- Li4CrW2SbO12 [P1]: DFT-HSE06 calculated bandgap energy 2.77 eV
- Ba4SiSeI2 [P2/m]: r2SCAN+rVV10 calculated bandgap energy 0.00 eV
- CsBeUN3 [P21/m]: DFT-HSE06 calculated bandgap energy 2.59 eV
- K2NaVS4 [Pmn21]: DFT-HSE06 calculated bandgap energy 2.41 eV